Computed values

## Sc2MgPt4In (space group P4/mmm)
DFT-r2SCAN results
spectral extent of optical hyperbolicity: 0.00 eV
interband ε$_{2}$ averaged over 800–2500 nm: 33